Simulation summary

With GFN1-xTB (tight binding), we obtain for InAlGa2As3Sb (Pmm2) a Γ-point frequency of the computational cell's topmost phonon branch of 358.5 1/cm.

Calculations on ScHfN2 (P4/mmm) with PET-MAD-S 1.6 (machine-learned potential) yield a Γ-point frequency of the computational cell's topmost phonon branch of 501.4 1/cm and a ΔH_mix relative to HfN (Fm-3m) and ScN (Fm-3m) of -69.18 meV per atom.

With DFT-LDA, we obtain for Pb3SnSe2Te2 (I4/mmm) a Γ-point frequency of the computational cell's topmost phonon branch of 116.3 1/cm.

Calculations on KCsH2F4 (I422) with PBE+D3 yield a Γ-point frequency of the computational cell's topmost phonon branch of 1698 1/cm.

With GGA-PBEsol, we obtain for zinc-blende aluminum nitride a Γ-point frequency of the computational cell's topmost phonon branch of 703.8 1/cm.

Calculations on Ti3HfO8 (Immm) with GGA-PBEsol yield a Γ-point frequency of the computational cell's topmost phonon branch of 801.3 1/cm.

With MACE-MPA-0+D3(BJ) (machine-learned potential), we obtain for NaSbSe2 (C2/m) a Γ-point frequency of the computational cell's topmost phonon branch of 200.5 1/cm.

With DFT-LDA, we obtain for Cd3ZnTe4 (P-43m) a Γ-point frequency of the computational cell's topmost phonon branch of 173.2 1/cm and a ΔH_mix relative to CdTe (F-43m) and ZnTe (F-43m) of 6.361 meV per atom.

With GGA-PBE, we obtain for CdZn2S3 (Cmc2_1) a Γ-point frequency of the computational cell's topmost phonon branch of 311.9 1/cm and a ΔH_mix relative to CdS (P63mc) and ZnS (P63mc) of 4.106 meV per atom.

With PET-OMat-S (machine-learned potential), we obtain for a sheet of PbBr2 a Γ-point frequency of the computational cell's topmost phonon branch of 133.1 1/cm.

With PET-OMAD-S+D3(BJ) (machine-learned potential), we obtain for ZrTe2O8 (P-3m1) a Γ-point frequency of the computational cell's topmost phonon branch of 947.4 1/cm.

With PET-OMAD-S (machine-learned potential), we obtain for AuK5AsP (P6_3mc) a Γ-point frequency of the computational cell's topmost phonon branch of 327.1 1/cm and a ΔH_mix relative to K5AuAs2 (P63/mmc) and K5AuP2 (P63/mmc) of -0.198 meV per atom.

With MACE-MPA-0 (machine-learned potential), we obtain for In2SbAs (P-4m2) a Γ-point frequency of the computational cell's topmost phonon branch of 193.9 1/cm and a ΔH_mix relative to InSb (F-43m) and InAs (F-43m) of 15.61 meV per atom.

With GGA-PBE, we obtain for Cu2CdZnF8 (I422) a Γ-point frequency of the computational cell's topmost phonon branch of 477.6 1/cm and a largest atomic spin magnetic moment of 0.706 Bohr magnetons.

With MACE-MPA-0 (machine-learned potential), we obtain for Hg3CdS2Te2 (Cmm2) a Γ-point frequency of the computational cell's topmost phonon branch of 223.4 1/cm.

Calculations on Sc3YSi6N8O6 (Cm) with MACE-MPA-0 (machine-learned potential) yield a Γ-point frequency of the computational cell's topmost phonon branch of 1056 1/cm.

With SevenNet-0 (machine-learned potential), we obtain for a freestanding sheet of Ga2AlIn3Se6 a Γ-point frequency of the computational cell's topmost phonon branch of 317.2 1/cm.

Calculations on NbTi2Mn3P6 (P-31m) with SevenNet-0 (machine-learned potential) yield a Γ-point frequency of the computational cell's topmost phonon branch of 306.8 1/cm and a ΔH_mix relative to MnTiP2 (P-3m1) and MnNbP2 (P-3m1) of 3.648 meV per atom.

With MACE-MPA-0 (machine-learned potential), we obtain for TiPbCaSrO6 (I-4) a Γ-point frequency of the computational cell's topmost phonon branch of 714.5 1/cm.

With PET-OMat-S (machine-learned potential), we obtain for Ga2In2AsP3 (Fmm2) a Γ-point frequency of the computational cell's topmost phonon branch of 333.9 1/cm and a ΔH_mix relative to InGaAs2 (P-4m2) and InGaP2 (P-4m2) of 4.058 meV per atom.

With MACE-MPA-0 (machine-learned potential), we obtain for a sheet of Ga3Se2S a Γ-point frequency of the computational cell's topmost phonon branch of 296.5 1/cm.

With MACE-MPA-0 (machine-learned potential), we obtain for Hf4PbSnBa2O12 (Pmm2) a Γ-point frequency of the computational cell's topmost phonon branch of 762.9 1/cm.

With MACE-MPA-0 (machine-learned potential), we obtain for ScY3Si6N8O6 (Cm) a Γ-point frequency of the computational cell's topmost phonon branch of 1068 1/cm.

With r2SCAN+D3(BJ)-ATM+SOC, we obtain for SnHgCaSr (I-4m2) a Γ-point frequency of the computational cell's topmost phonon branch of 169.6 1/cm and a ΔH_mix relative to Sr2HgSn (Fm-3m) and Ca2HgSn (Fm-3m) of 10.95 meV per atom.

With PET-MAD-S 1.6 (machine-learned potential), we obtain for Cd2H3F (Pn-3m) a Γ-point frequency of the computational cell's topmost phonon branch of 913.8 1/cm.

Calculations on a freestanding sheet of GaInS2 with r²SCAN yield a Γ-point frequency of the computational cell's topmost phonon branch of 348.4 1/cm and a mixing energy relative to isostructural GaS and InS sheets of 15.41 meV per atom.

With rigid-ion Morse (force field), we obtain for zinc aluminate spinel a Γ-point frequency of the computational cell's topmost phonon branch of 959.4 1/cm.

Calculations on AgPTe3 (C2/m) with PET-OMat-S (machine-learned potential) yield a Γ-point frequency of the computational cell's topmost phonon branch of 326.2 1/cm.

With GGA-PBEsol, we obtain for GeSiO4 (C222_1) a Γ-point frequency of the computational cell's topmost phonon branch of 1089 1/cm.

Calculations on BiAuK2 (Cmcm) with GGA-PBE yield a Γ-point frequency of the computational cell's topmost phonon branch of 144.4 1/cm.

Calculations on chalcopyrite zinc germanium phosphide with CHGNet 0.3.0 (machine-learned potential) yield a Γ-point frequency of the computational cell's topmost phonon branch of 211.5 1/cm.

Calculations on Mg2CaAs2 (C2/m) with GGA-PBE yield a Γ-point frequency of the computational cell's topmost phonon branch of 321.4 1/cm.